DFT results

Formula	Space group	Case	measured	Theory	Remark	Result
Pb2TiReO6	Fm-3m	keeping the Ca2TiReO6 lattice	-	revTPSS	doubtful	density of states N(E) averaged over approximately EF ± 0.2 eV 0.406 states/eV per atom
Ti2TaMoSi4	Pmm2	+1.5% biaxial strain in the (001) plane, other dimensions held	-	PBE	-	density of states N(E) averaged over approximately EF ± 0.2 eV 0.483 states/eV per atom
TaVSe5	I4mm	-	-	PBEsol	-	density of states N(E) averaged over approximately EF ± 0.2 eV 0.660 states/eV per atom; DOS spin polarization near EF 4.49 %
ordered NbAs0.25P0.75	C2	(001) plane strained biaxially by +2.4%, remaining dimensions unchanged	-	PBEsol	-	density of states N(E) averaged over approximately EF ± 0.2 eV 0.142 states/eV per atom; strain energy 25.18 meV/atom; ⟨σ∥⟩ (tension positive) 10.25 GPa
Mn2Fe3PdNi4	P4mm	+1% uniaxial strain along [110]	-	PBE	-	density of states N(E) averaged over approximately EF ± 0.2 eV 0.791 states/eV per atom; DOS spin polarization near EF -52.58 %; highest spin moment of any atom 3.541 Bohr magnetons; strain energy 0.538 meV/atom; σ (uniaxial, tension positive) 1.265 GPa
PbSiGe2	P-4m2	+1% (001) biaxial strain	-	LDA	-	density of states N(E) averaged over approximately EF ± 0.2 eV 0.099 states/eV per atom; strain energy 1.618 meV/atom; ⟨σ∥⟩ (tension positive) 1.058 GPa
Ni2CuZn3	P4/mmm	-2% biaxial strain in the (110) plane	-	RPBE	-	density of states N(E) averaged over approximately EF ± 0.2 eV 0.420 states/eV per atom; strain energy 7.784 meV/atom; ⟨σ∥⟩ (tension positive) -5.236 GPa
NbWO4	I-4m2	-	-	PBE	-	density of states N(E) averaged over approximately EF ± 0.2 eV 0.222 states/eV per atom
Sn3Ge3Si2	P3m1	+0.5% biaxial strain in the (11-20) plane	-	r2SCAN	-	density of states N(E) averaged over approximately EF ± 0.2 eV 0.037 states/eV per atom
A15 vanadium-gallium	-	-	-	LDA	-	density of states N(E) averaged over approximately EF ± 0.2 eV 1.925 states/eV per atom; highest spin moment of any atom 0.000 Bohr magnetons
TiMoN2	P-3m1	on the lattice of HfMoN2	-	PBE	-	density of states N(E) averaged over approximately EF ± 0.2 eV 0.342 states/eV per atom
NiFe	C2/m	-	Fe0.5Ni0.5 (alloy, Fm-3m): ordered moment 2.54 μB (single crystal, for Fe, 300 K, disordered, neutron scattering)	PW91	-	density of states N(E) averaged over approximately EF ± 0.2 eV 0.956 states/eV per atom; average electron speed at the Fermi level 2.645 10⁵ m/s; DOS spin polarization near EF -63.85 %; highest spin moment of any atom 2.559 Bohr magnetons
Ca2AgIn	Amm2	-	-	PBE	-	density of states N(E) averaged over approximately EF ± 0.2 eV 0.842 states/eV per atom; average electron speed at the Fermi level 3.932 10⁵ m/s
HfNbC2	P4/mmm	+1.6% (100) biaxial strain	-	r2SCAN	-	density of states N(E) averaged over approximately EF ± 0.2 eV 0.291 states/eV per atom; average electron speed at the Fermi level 7.310 10⁵ m/s; strain energy 11.43 meV/atom; ⟨σ∥⟩ (tension positive) 9.517 GPa
HfN	P63/mmc	-	-	LDA	-	density of states N(E) averaged over approximately EF ± 0.2 eV 0.348 states/eV per atom; average electron speed at the Fermi level 5.808 10⁵ m/s
SbAlP2	P-4m2	-	-	r2SCAN+D3(BJ)	-	density of states N(E) averaged over approximately EF ± 0.2 eV 0.340 states/eV per atom; average electron speed at the Fermi level 5.253 10⁵ m/s
ZrMoCN	P3m1	-	-	vdW-DF-cx	-	density of states N(E) averaged over approximately EF ± 0.2 eV 0.700 states/eV per atom; average electron speed at the Fermi level 3.203 10⁵ m/s
Au3In2	P-3m1	+1% biaxial strain in the (0001) plane	-	r2SCAN	-	density of states N(E) averaged over approximately EF ± 0.2 eV 0.262 states/eV per atom; strain energy 1.980 meV/atom; ⟨σ∥⟩ (tension positive) 1.473 GPa
Ti6GaAlC2	P4/mmm	keeping the Sc6GaAlC2 lattice	-	PBE	-	density of states N(E) averaged over approximately EF ± 0.2 eV 0.862 states/eV per atom
MoZrN2	P-6m2	-	-	r2SCAN+SOC	-	density of states N(E) averaged over approximately EF ± 0.2 eV 0.359 states/eV per atom
MoNbN2	R-3m	keeping the ZrNbN2 lattice	-	PBE	-	density of states N(E) averaged over approximately EF ± 0.2 eV 0.763 states/eV per atom; average electron speed at the Fermi level 4.887 10⁵ m/s
BiTiO3	Pm-3m	-	-	revTPSS	-	density of states N(E) averaged over approximately EF ± 0.2 eV 0.455 states/eV per atom
FeB-type titanium monosilicide	Pnma	(001) plane strained biaxially by +3.6%, remaining dimensions unchanged	-	PBEsol	doubtful	density of states N(E) averaged over approximately EF ± 0.2 eV 0.324 states/eV per atom
Hf2WSiC4	P3m1	pressurized to 2 GPa	-	PBE	-	density of states N(E) averaged over approximately EF ± 0.2 eV 0.407 states/eV per atom
CuSbF4	Cmmm	pressurized to 8 GPa	-	PBE	doubtful	density of states N(E) averaged over approximately EF ± 0.2 eV 0.394 states/eV per atom
TiW2TaSi4	Pmm2	-	-	WC	-	density of states N(E) averaged over approximately EF ± 0.2 eV 0.447 states/eV per atom
HfZrMo2N4	Pmm2	+2% (001) biaxial strain	-	LDA	-	density of states N(E) averaged over approximately EF ± 0.2 eV 0.325 states/eV per atom
ordered Mg0.5Zn0.5	R-3m	-	-	PBE	-	density of states N(E) averaged over approximately EF ± 0.2 eV 0.387 states/eV per atom; average electron speed at the Fermi level 11.43 10⁵ m/s; relative energy vs. the P63/mmc polymorph 76.21 meV/atom
ordered Mg0.25Zn0.75S	Pm-3m	pressurized to 5 GPa	-	PBEsol	doubtful	density of states N(E) averaged over approximately EF ± 0.2 eV 0.088 states/eV per atom
CaZrSb2Si2	Imm2	-	-	PBEsol	-	density of states N(E) averaged over approximately EF ± 0.2 eV 0.583 states/eV per atom
FePt2Co	P4/mmm	-	-	LDA	-	density of states N(E) averaged over approximately EF ± 0.2 eV 0.834 states/eV per atom; average electron speed at the Fermi level 3.704 10⁵ m/s; DOS spin polarization near EF -41.13 %; highest spin moment of any atom 2.977 Bohr magnetons
MoAg6	Fm-3m	on the lattice of MoHg6	-	PBEsol	doubtful	density of states N(E) averaged over approximately EF ± 0.2 eV 0.449 states/eV per atom; highest spin moment of any atom 2.975 Bohr magnetons